Calculated properties

Formula; Space group; System; Functional; Remark; Surface formation energy [J/m²]
monoclinic Sr2TaN3; C2/c; (010)-oriented surface; r²SCAN; -; 0.76
YNiCu; Cmcm; (130) surface, no spin; r²SCAN; -; 1.27
trigonal MgSb4Te7; P-3m1; (10-12)-oriented surface; r²SCAN; -; 0.31
hexagonal YInO3; P63cm; (11-20)-oriented surface; r²SCAN; -; 1.03
trigonal LaScNiP2; P-3m1; (01-13)-oriented surface, no spin; r²SCAN; -; 1.31
monoclinic ScHf3Si4; Pm; (100)-oriented surface; r²SCAN; -; 1.75
eta′-Cu6Sn5; -; (021)-oriented surface; r²SCAN; -; 0.90
trigonal ordered In0.5Al0.5N; P3m1; (01-11)-oriented surface; r2SCAN+rVV10; may be polar; 2.15
SrMg4Sn2; P42/mnm; (211) surface; r²SCAN; -; 0.68
rhombohedral ordered Hf0.5Zr1.5C; R-3m; (10-17)-oriented surface; r²SCAN; -; 2.29
tetragonal Al2TeS2; I41md; (100)-oriented surface; r2SCAN+rVV10; -; 0.72
tetragonal Ta11V4; P42/mnm; (221)-oriented surface; r²SCAN; -; 2.82
triclinic Ca3Al3N5; P-1; (10-1)-oriented surface; r2SCAN+rVV10; -; 1.39
AlZr4N3; P63/mmc; (10-11) surface; r2SCAN+rVV10; -; 2.27
orthorhombic ScFe2SiC; Cmcm; (111)-oriented surface; r²SCAN; -; 2.16
MoZn5; Cmmm; (131) surface; r²SCAN; -; 1.35